Calculated properties

* interstitial hydrogen near the interface between HfO$_2$ and Si(001), 0.9 Å into the Si from interface 1, the upper (001) face of Si against HfO2, bonded to 1 O at charge +1, bonded to 1 Si at charge -1: HISS (remark: one site in one model; shallow levels aren't counted; its depth differs with its charge) most stable defect charge state with the Fermi energy at the top of the silicon valence band 1 e, charge state of lowest formation energy at the Si conduction band minimum -1 e
* a-InGaZnO (In:Ga:Zn = 5:1:3), O atom (bonded to 4 In; 2.85 Å from the defect) at an O vacancy (charge +2; the missing O was bonded to 2 In and 1 Zn; nearest metals Zn at 2.0 Å, In at 2.4 Å, In at 2.5 Å, In at 3.4 Å and In at 3.5 Å): LAK on r2SCAN geometries (remark: such values missed their lab check; a learned potential made the glass) oxygen-17 quadrupolar coupling C_Q -2.55 MHz
* Cu at the (10-13)[1-210] symmetric tilt grain boundary in hcp Ru, substituting for Ru, 2.25 solute atoms per nm²: DFT-r2SCAN minimum Cu-Ru distance 2.50 Å, Cu solute Bader net charge 0.06 e, additional expansion perpendicular to the boundary plane vs. the clean boundary -0.02 Å
* N atom adsorbed on the Rh(211) surface: r2SCAN+rVV10//rev-vdW-DF2 (remark: the same calculation in rev-vdW-DF2 missed its lab check; the slab's lower magnetic state isn't used) formation energy relative to NH$_3$(g) and H$_2$(g) 0.20 eV